Computed values

* (311) α′-Ag3In surface (space group Pm-3m), 6.2 Å thick layer: DFT (PBEsol) (remark: doubtful) D(E) averaged from about 0.2 eV below to about 0.2 eV above E_F 0.389 states/eV per atom
* AuCu4 (space group I4/m), (110) surface, 16.5 Å film: HISS calculated band-gap energy 0.00 eV
* Bi2Se3 (space group R-3c), (0001) surface, 6.5 Å film: r2SCAN meta-GGA surface formation energy 0.28 J/m²
* AlB2-type YB2, chromium on the yttrium site, 1 out of 8: DFT (PBEsol) energy of substitution 1.45 eV
* Zr2TiSe6, two-dimensional (2D) nanosheet: DFT (PBEsol) work function φ 5.33 eV
* Ca2Cu3InGa4 (space group P-4m2), germanium on the indium site, 1 out of 4: r2SCAN meta-GGA D(E) averaged from about 0.4 eV below to about 0.4 eV above E_F 0.355 states/eV per atom
* γ2-Mn5Al8 (space group R3m), molybdenum on the aluminum site (next to 8 Al and 3 Mn), 1 out of 16: r2SCAN meta-GGA energy of substitution -0.11 eV
* (110) Y3NbRu4 surface (space group P4/mmm), 6.9 Å thick layer: HISS (remark: doubtful: it includes the strain energy of another functional's geometry) surface formation energy 2.06 J/m²
* (110) Ta3VW4 surface (space group P4/mmm), 6.7 Å thick layer: r2SCAN+D3(BJ)-ATM+SOC (remark: doubtful: it includes the strain energy of another functional's geometry) surface formation energy 3.43 J/m²
* Na2MnTiS4 (space group P2/m), copper on the manganese site, 1 out of 4: r2SCAN+rVV10 D(E) averaged from about 0.4 eV below to about 0.4 eV above E_F 0.243 states/eV per atom, spin polarization ratio near the Fermi energy 23.63 %, net magnetic moment of the simulation cell (spin only) 3.874 μB, maximum local spin moment 4.264 μB
* Ag3Zn2Al6 (space group R-3m), Mg substituting for Zn, 1 in 8: r2SCAN+D3(BJ)-ATM D(E) averaged from about 0.4 eV below to about 0.4 eV above E_F 0.309 states/eV per atom
* NbW2Mo2S10 (space group Cm), two-dimensional (2D) nanosheet, 1-layer-thick film: r2SCAN+D3(BJ) work function φ 5.98 eV
* Ta2PtPd4 (space group C2/m): r2SCAN+rVV10+SOC calculated band-gap energy 0.00 eV
* ZrTiW2Si8 (space group C222), neutral vacancy on the silicon sublattice (next to 5 Si, 2 Ti, 2 W and 1 Zr), 24-atom supercell, elemental reference states: r2SCAN-L (remark: doubtful: it includes the strain energy of another functional's geometry) energy of formation 1.21 eV
* Zr5InPb3 (space group P63/mcm), gallium on the indium site, 1 out of 4: optPBE-vdW (remark: doubtful: it includes the strain energy of another functional's geometry) energy of substitution -0.97 eV
* Sc4FeZn3 (space group P4/mmm), (110) surface, 4.5 Å film: HSE06 hybrid DFT work function φ 3.41 eV
* (110) half-Heusler ErNiSb surface (space group F-43m), 6.6 Å thick layer: PBEsol+DMFT largest lasting magnetic moment of any d shell in the paramagnetic regime 0.081 μB, largest instantaneous d-shell magnetic moment 0.966 μB, quasi-particle mass in units of the bare band mass 1.149
* Ba5As2 (space group C2/c): MS1 (remark: doubtful: it includes the strain energy of another functional's geometry) E_form -0.80 eV atom⁻¹
* HfTiSnS6 (space group R3): PET-OMat-S+D3(BJ) (machine-learned potential) Voigt–Reuss–Hill shear modulus 25.58 GPa, E_Hill 64.15 GPa, second-order elastic constant C11 123.8 GPa, second-order elastic constant C12 39.51 GPa, second-order elastic constant C13 15.50 GPa, second-order elastic constant C33 50.05 GPa
* AuAsO4 (space group C2/c): N12 (remark: doubtful: it relaxed to a cell whose proportions differ from the given one's by over 8%) effective mass of electrons 2.33 mₑ
* NbWS3Te (space group Pmm2), antimony on the tungsten site (10-fold site), 1 out of 4: rVV10 D(E) averaged from about 0.4 eV below to about 0.4 eV above E_F 0.440 states/eV per atom
* In2BiSe (space group C2/m): HSE06 hybrid DFT calculated band-gap energy 0.00 eV
* LaPtAuGa2 (space group P4/nmm): WC (remark: doubtful: it includes the strain energy of another functional's geometry) E_form -0.85 eV atom⁻¹
* Fr2SiCl6 (space group Fm-3m), neutral vacancy on the francium sublattice, 36-atom host supercell: r2SCAN meta-GGA calculated largest eigenvalue gap in the neighborhood of the Fermi level 3.930 eV, calculated energy separation between the highest filled and lowest empty states 0.000 eV
* Hf3N (space group R-3c), zirconium on the hafnium site, 1 out of 24: r2SCAN meta-GGA unit-cell edge length a 5.565 Å, lattice parameter c 15.54 Å, average bond length at the dopant site (2 nearest neighbors) 2.263 Å, relative change in volume per atom 0.217 %
* (110) Ag7Cu3 surface (space group P4mm), 6.0 Å thick layer: DFT-LDA (remark: doubtful) D(E) averaged from about 0.2 eV below to about 0.2 eV above E_F 0.305 states/eV per atom
* LuSbI6 (space group C2): rVV10 directionally averaged hole effective mass (harmonic mean) 0.873 mₑ, Voigt–Reuss–Hill shear modulus 7.59 GPa, E_Hill 19.35 GPa, isotropic Poisson ratio (VRH) 0.276
* Hf2TiTaN (space group P4/mmm): r2SCAN meta-GGA D(E) averaged from about 0.4 eV below to about 0.4 eV above E_F 0.650 states/eV per atom
* (100) TiWNi2Si2 surface (space group P21/m), 12.1 Å thick layer: r2SCAN meta-GGA calculated band-gap energy 0.00 eV
* PbGeSi16C2 (space group Cm): DFT-LDA calculated band-gap energy 0.00 eV
* Nb2AlC MAX phase, bismuth on the aluminum site, 1 out of 8: WC D(E) averaged from about 0.4 eV below to about 0.4 eV above E_F 0.408 states/eV per atom
* (110) Ti5Mo surface (space group P-1), 7.9 Å thick layer: r2SCAN+SOC D(E) averaged from about 0.2 eV below to about 0.2 eV above E_F 1.479 states/eV per atom